First-principles data

A complex of oxygen-site carbon and hafnium-site tin in monoclinic HfO2 (charge +1, spin 1/2, on the O site with 3 Hf at a mean 2.08 Å, about C1 symmetry, nucleus: Hf with 6 O at 2.04 to 2.17 Å and 1 C at 2.33 Å, 2.33 Å from the atom with the most spin) was studied in r2SCAN on HSE06 geometries (remark: this charge is never the stable one), where its Voronoi spin population of the atom equals 0.081 electrons.